Simulation summary

MoRu₆, slab model of the (001) surface, approximately 12 Å thick, {210} in cubic notation / N12 / electronic density of states near the Fermi level (within about 0.2 eV): 1.202 states/eV per atom
tetragonal AgLaPdSn₂ (1 0 0) (No. 129), thickness t = 9.1 Å / rMS-RPBEl / electronic density of states near the Fermi level (within about 0.2 eV): 0.652 states/eV per atom
tetragonal AgCuMg₄ (1 0 0) (No. 97), thickness t = 16.2 Å / LDA / electronic density of states near the Fermi level (within about 0.2 eV): 0.404 states/eV per atom
orthorhombic ScTi₃ (0 0 1) (No. 63), thickness t = 9.3 Å / r²SCAN+rVV10 / electronic density of states near the Fermi level (within about 0.2 eV): 1.429 states/eV per atom
tetragonal AuCo₈ (0 0 1) (No. 139), thickness t = 5.3 Å / HISS (remark: doubtful: the cells may be in different spin or electronic states, so their differences needn't come from the stated change) / electronic density of states near the Fermi level (within about 0.2 eV): 0.172 states/eV per atom / DOS spin polarization near EF: 64.05 % / largest local spin magnetic moment μ_spin: 2.408 μB
monoclinic Fe₄GaZn (1 1 0) (No. 12), thickness t = 3.5 Å / r²SCAN / electronic density of states near the Fermi level (within about 0.2 eV): 0.839 states/eV per atom / DOS spin polarization near EF: -47.35 %
PtPd3 (I4/mmm), (100) surface, 7.8 Å film / r²SCAN / electronic density of states near the Fermi level (within about 0.2 eV): 1.797 states/eV per atom
hexagonal Co₃GaSc₂ (10-10) (No. 194), thickness t = 4.3 Å / PBEsol / electronic density of states near the Fermi level (within about 0.2 eV): 1.270 states/eV per atom / DOS spin polarization near EF: -63.32 % / largest local spin magnetic moment μ_spin: 1.258 μB
Ba2Pt6GaAs (R-3m), (11-20) surface, 6.7 Å film / BEEF-vdW (remark: doubtful: the average over energy may be far from the value at the Fermi level itself, and can even change the other way) / electronic density of states near the Fermi level (within about 0.2 eV): 0.559 states/eV per atom
trigonal Ge₂Ir₂LaMg (No. 164) / r²SCAN / electronic density of states near the Fermi level (within about 0.2 eV): 0.644 states/eV per atom
orthorhombic Ni₃V₂ (0 0 1) (No. 63), thickness t = 4.1 Å / r²SCAN / electronic density of states near the Fermi level (within about 0.2 eV): 0.960 states/eV per atom / DOS spin polarization near EF: 19.09 % / largest local spin magnetic moment μ_spin: 1.043 μB
rhombohedral Cl₆Cu₂Mo (No. 148), 2D slab, 1L / r²SCAN+D3(BJ) / electronic density of states near the Fermi level (within about 0.2 eV): 0.546 states/eV per atom / DOS spin polarization near EF: 99.93 % / largest local spin magnetic moment μ_spin: 2.068 μB
Sc2Au2Zn3 (C2/m) / PBEsol / electronic density of states near the Fermi level (within about 0.2 eV): 0.522 states/eV per atom / modulus of rigidity (Hill average): 43.82 GPa / Young's modulus E in the Hill approximation: 116.0 GPa / ν_VRH: 0.324 / longitudinal wave velocity of the polycrystalline aggregate: 4.235 km/s / transverse acoustic velocity vT in polycrystalline form: 2.160 km/s
orthorhombic GeS₂Sc₃ (No. 71) / HSE06 / electronic density of states near the Fermi level (within about 0.2 eV): 0.241 states/eV per atom
orthorhombic platinum monogermanide (1 1 0), thickness t = 6.2 Å / r²SCAN+SOC / electronic density of states near the Fermi level (within about 0.2 eV): 0.369 states/eV per atom
tetragonal Fe₄Ge₂Hf (1 0 0) (No. 136), thickness t = 3.5 Å / HSE06 / electronic density of states near the Fermi level (within about 0.2 eV): 0.344 states/eV per atom / DOS spin polarization near EF: -4.48 % / largest local spin magnetic moment μ_spin: 3.129 μB
rhombohedral NbS₈Zr₃ (No. 166), 2D slab, 1L / r²SCAN / electronic density of states near the Fermi level (within about 0.2 eV): 0.429 states/eV per atom
RuB (P-6m2), (11-20) surface, 5.7 Å film / r²SCAN / electronic density of states near the Fermi level (within about 0.2 eV): 0.532 states/eV per atom
trigonal Al₄Fe₇Ga (10-10) (No. 164), thickness t = 10.5 Å / LDA / electronic density of states near the Fermi level (within about 0.2 eV): 0.886 states/eV per atom / DOS spin polarization near EF: -45.13 % / largest local spin magnetic moment μ_spin: 2.470 μB
tetragonal Si₂Ta₂Zr (1 0 0) (No. 127), thickness t = 10.3 Å / SOGGA / electronic density of states near the Fermi level (within about 0.2 eV): 0.734 states/eV per atom
In5P2Sb3, (010) film, about 9 Å thick (on the ordered crystal's own axes) / r²SCAN / electronic density of states near the Fermi level (within about 0.2 eV): 0.529 states/eV per atom
tetragonal InV₂ (1 0 0) (No. 139), thickness t = 6.3 Å / r²SCAN / electronic density of states near the Fermi level (within about 0.2 eV): 1.228 states/eV per atom
orthorhombic Ga₂Nb₃Ti (1 0 0) (No. 65), thickness t = 10.7 Å / PBEsol / electronic density of states near the Fermi level (within about 0.2 eV): 0.886 states/eV per atom
rhombohedral CTaTiZn (11-20) (No. 160), thickness t = 9.2 Å / LDA / electronic density of states near the Fermi level (within about 0.2 eV): 0.647 states/eV per atom